Calculated properties

When the Si$_\text{Al}$ defect in Hf$_{4}$AlN$_{3}$ (space group P6$_{3}$/mmc) (Si doping level: 16.7%) is calculated with PBE, the N(E) within ~0.4 eV of E$_{F}$ is 0.262 states/eV per atom.
When Nb3RuN4 (space group P3m1) (under -0.75% of biaxial strain in the (0001) plane) is calculated with r2SCAN, the N(E) within ~0.4 eV of E$_{F}$ is 0.442 states/eV per atom.
We ran PBE on Sc2ZnAl (space group Fm-3m) and found that its N(E) within ~0.4 eV of E$_{F}$ is 0.625 states/eV per atom.
We ran AM05 on the V$_\text{La}^{0}$ defect in LaRh$_{3}$B$_{2}$ (space group P6/mmm) (36-atom simulation cell) and found that its N(E) within ~0.4 eV of E$_{F}$ is 0.415 states/eV per atom.